Calculated properties

compound; space group; case; method; remark; result
B₃KO₉Sr₄; Ama2; p-type transport; r²SCAN + SOC; The holes are so heavy that they may hop rather than move in bands, which the calculation assumes; "Seebeck coefficient at 300 K (doping 1e+18 per cm³) 708 μV/K; Seebeck coefficient at 300 K (doping 1e+19 per cm³) 510 μV/K; Seebeck coefficient at 300 K (doping 1e+20 per cm³) 312 μV/K; Seebeck coefficient at 300 K (doping 1e+21 per cm³) 120 μV/K"
O₈S₂ScTl; P-3m1; -; r²SCAN; -; volume 15.9 Å³ per atom
MoTe2; P21/m; holes; r²SCAN + SOC; The undoped crystal's own electrons and holes change the coefficient by 10 μV/K or more up to 10²⁰ per cm³ at 300 K, up to 10²¹ at 600 K and up to 10²¹ at 900 K, and the second set's often at heavier doping and lower temperature too. Those values, of which some even have their sign reversed, hang on the overlap, and on giving electrons and holes the same relaxation time. r2SCAN can close a real gap. HSE06 gives these bands no gap; "Seebeck coefficient at 300 K (doping 1e+18 per cm³) -16 μV/K; Seebeck coefficient at 300 K (doping 1e+19 per cm³) -15 μV/K; Seebeck coefficient at 300 K (doping 1e+20 per cm³) 3 μV/K; Seebeck coefficient at 300 K (doping 1e+21 per cm³) 66 μV/K"
holmium iridium silicide (HoIrSi₃); I4mm; electrons as charge carriers; HSE06; -; "Seebeck coefficient at 300 K (doping 1e+18 per cm³) 2 μV/K; Seebeck coefficient at 300 K (doping 1e+19 per cm³) 2 μV/K; Seebeck coefficient at 300 K (doping 1e+20 per cm³) 2 μV/K; Seebeck coefficient at 300 K (doping 1e+21 per cm³) 2 μV/K"
strontium scandium gallium sulfide (Sr₂ScGaS₅); Cmc2₁; p-type transport; HSE06 + SOC; -; "Seebeck coefficient at 300 K (doping 1e+18 per cm³) 566 μV/K; Seebeck coefficient at 300 K (doping 1e+19 per cm³) 370 μV/K; Seebeck coefficient at 300 K (doping 1e+20 per cm³) 190 μV/K; Seebeck coefficient at 300 K (doping 1e+21 per cm³) 66 μV/K"
barium gallium tantalum oxide (Ba₄GaTaO₈); Cmmm; -; r²SCAN; -; "rms displacement at 298 K (Ta, a) 0.059 Å; rms displacement at 298 K (Ta, b) 0.062 Å; rms displacement at 298 K (Ta, c) 0.059 Å; rms displacement at 298 K (O, a) 0.091 Å; rms displacement at 298 K (O, b) 0.084 Å; rms displacement at 298 K (O, c) 0.090 Å"
barium bismuth fluoride (BaBi₂F₈); C2/m; p-type transport; r²SCAN + SOC; -; "Seebeck coefficient at 300 K (doping 1e+18 per cm³) 622 μV/K; Seebeck coefficient at 300 K (doping 1e+19 per cm³) 424 μV/K; Seebeck coefficient at 300 K (doping 1e+20 per cm³) 233 μV/K; Seebeck coefficient at 300 K (doping 1e+21 per cm³) 73 μV/K"
YbNbO4; C2/c; at 300 K; r²SCAN; -; "lattice thermal conductivity within one 100 nm grain (a) 4.2 W/(m K); lattice thermal conductivity within one 100 nm grain (b) 3.3 W/(m K); lattice thermal conductivity within one 100 nm grain (c) 4.4 W/(m K)"